Crystal & Symmetry & Theory & Remark & Formation energy [eV per atom] \\
\hline
Sr$_{2}$LaAg$_{6}$ & P6/mmm, no. 191 & HSE06 & doubtful: it includes the strain energy of another functional's geometry & -0.3 \\
Nb4V2Mo3 & P-3m1 & HSE06 & doubtful: it includes the strain energy of another functional's geometry & -0.1 \\